Simulation summary

PW91 gives TiGeO4 in Pmmm (+1% uniaxial strain along [100]) a hole effective mass (harmonic mean over directions) of 1.740 m_e.